{"formula": "Ga2Al2NP3(11-20) surface", "sg": "R3m, #160", "case": "film 3.7 angstroms in thickness", "xc": "LDA", "ionization potential [eV]": 5.95}
{"formula": "In2SeS", "case": "neutral V(Se) defect in a sheet, 32 atoms per supercell", "xc": "WC", "remark": "doubtful", "ionization potential [eV]": 5.66}
{"formula": "MgSnO3", "sg": "R3c", "case": "(11-20) surface, 7.9 Å film", "xc": "HSE06", "ionization potential [eV]": 7.81}
{"formula": "SrAgBi", "sg": "Pnma", "case": "(010) surface, 9.9 Å film", "xc": "r2SCAN", "ionization potential [eV]": 3.48}
{"formula": "copper cobalt bromide Cu2CoBr4", "sg": "I-42m, #121", "case": "(101)-oriented surface, film 14.8 angstroms in thickness", "xc": "r²SCAN+rVV10", "ionization potential [eV]": 5.72}
{"formula": "GaAl4PAs4(100) surface", "sg": "Imm2, #44", "case": "film 6.0 angstroms in thickness", "xc": "PBEsol", "ionization potential [eV]": 5.38}
{"formula": "Te2O3F2", "sg": "P-1, #2", "case": "isolated sheet, 2-layer stack", "xc": "r²SCAN+D3(BJ)", "ionization potential [eV]": 7.54}
{"formula": "Pt2S3Se", "case": "isolated sheet", "xc": "HISS", "ionization potential [eV]": 7.11}